First-principles data

amorphous InGaZnO4, O atom (neighbours Ga at 1.88 Å (which has 3 O), Zn at 2.00 Å (4 O), Zn at 2.07 Å (4 O), In at 2.29 Å (6 O); 2.72 Å from the defect) at an O vacancy (charge +1; the missing O was bonded to 1 In, 1 Ga and 2 Zn; nearest metals Ga at 1.9 Å, Zn at 2.3 Å, In at 2.4 Å, Zn at 2.4 Å and In at 3.6 Å); r2SCAN meta-GGA (remark: a learned potential made the glass; it may ionize in a larger cell; this form is never the stable one in HSE06); s-like net spin within the atom's PAW radius 0.010 electrons; spin-up minus spin-down p occupancy of the atom's PAW sphere 0.057 electrons